Simulation summary

| formula | symmetry | system | method | remark | γ_surf [J/m²] |
|---|---|---|---|---|---|
| Mo2NbTa | Cmm2 | (100) slab, slab thickness = 9.5 Å | HSE12s+SOC | doubtful: it includes the strain energy of another functional's geometry | 3.3 |